First-principles data

clean NiSi(010) (Pnma setting, b the shortest axis), surface Ni atom (bonded to 6 Si, and to Mo of the adsorbate; 1.3 Å below the adsorbate-free surface's top heavy atom) beside intact adsorbed MoO2Cl2, coverage = 0.89/nm2 by r2SCAN ΔSCF on r2SCAN+rVV10 geometries (remark: its lab check passed, but had no case like this; the thin slab distorts; the surface is metastable, as it has a lower form; its calibration, in a metal, may not carry over) => Ni 2p3/2 XPS peak position on a Fermi-referenced binding-energy scale calibrated with one measured line 853.54 eV
clean NiAl(110) surface, surface Ni atom (bonded to 6 Al and 4 Ni, and to Si of the adsorbate; 0.2 Å below the adsorbate-free surface's top heavy atom) beside reacted SiI4 (split into Si (on Al and Ni) and 4 × I (on Al and Ni)), coverage = 1.08/nm2 by PBEsol ΔSCF on r2SCAN+rVV10 geometries (remark: its lab check passed, but had no case like this; other products may be lower) => Ni 2p3/2 XPS peak position on a Fermi-referenced binding-energy scale calibrated with one measured line 853.03 eV, Ni 2p3/2 chemical shift referenced to the substrate's own Ni 2p3/2 line 0.16 eV